Computed values

- silver vanadium oxide AgV2O5 [Pnma]: r²SCAN+U formation enthalpy -2.01 eV atom⁻¹
- FeGeTe [C2/m]: r2SCAN meta-GGA mean atomic volume 27.6 A^3/atom